compound; space group; case; experiment; method; result
Ge2SiN4; R3m; -; -; PBE0@PBE; computed E_g (direct) 3.762 eV
C; Fd-3m; +1.8% shear strain between [110] and [001]; unstrained C (diamond, Fd-3m): static permittivity 5.68; DFT-PBEsol; ε_s 5.8